Calculated properties

| Crystal | Space group | Case | Theory | Remark | Result |
|---|---|---|---|---|---|
| CoCuTi2 | Imm2 | on the lattice of CoCuAl2 | GGA-PBEsol | - | lowest zone-center optical phonon frequency (negative if imaginary) 166.6 cm-1 |
| ordered Cs0.5Rb0.5NaS | P4mm, tetragonal | - | HSE12 | - | calculated Eg (direct) 3.793 eV |
| AuPbAs | P3m1, trigonal | lattice parameters set to AuSbAs values | SevenNet-l3i5 (machine-learned potential) | without LO-TO splitting | highest phonon wavenumber at q = 0 (without LO–TO splitting) 138 cm-1 |
| LiZn2ScSe4 | I-42m, tetragonal | P = 1.5 GPa | r²SCAN | - | cell parameter a 5.689 Å; c 11.68 Å; ρ 4.381 g/cm3; mean nearest-neighbour distance 2.468 Å; minimum first-shell distance around Li 2.490 Å; longest Li–neighbour distance in the first coordination sphere 2.490 Å |
| In4Se3S | R3m | -1% uniaxial strain along [11-20] | MACE-MPA-0+D3(BJ) (machine-learned potential) | - | atomic volume 29.3 Å^3/atom |
| NaAg2InCl6 | R3, rhombohedral | biaxial ε∥ = -3%, (0001) plane | GGA-PBEsol | - | lowest zone-center optical phonon frequency (negative if imaginary) 41.54 cm-1; direction-averaged optical dielectric constant 3.897; long-wavelength refractive index n∞ averaged over polarisation directions 1.974 |
| Co2HfSi2 | I4/mmm | +3.6% shear strain between [100] and [001] | LDA (VWN) | - | calculated energy band gap 0.00 eV |
| Nb4GaC2P | P-6m2 | - | r²SCAN | - | bulk resistivity at room temperature 25.0 μΩ·cm |
| ordered Ge0.125Si0.875 | Pm, monoclinic | - | B1WC | doubtful | calculated energy band gap 0.98 eV |
| FrRb2TaO4 | I-42m, tetragonal | biaxial ε∥ = +1%, (001) plane | r²SCAN | - | energy relative to the unstrained structure 0.680 meV per atom; average of the two in-plane principal stresses (tension taken as positive) 0.464 GPa |
| CuAuIn2S4 | I-4, tetragonal | - | PET-MAD-S 1.6 (machine-learned potential) | without LO-TO splitting | highest phonon wavenumber at q = 0 (without LO–TO splitting) 314 cm-1 |
| NiLa3O | Pm-3m, cubic | - | r²SCAN | - | ρ 6.713 g/cm3; mean nearest-neighbour distance 2.682 Å; cell parameter a 4.954 Å; Ni-site bond length averaged over the 12 nearest neighbours 3.503 Å |